GGA-PBE gives LaNdBi₂ (R3̄m) (-1.5% equibiaxial strain in (0001)) a V/N of 35.6 Å3/atom.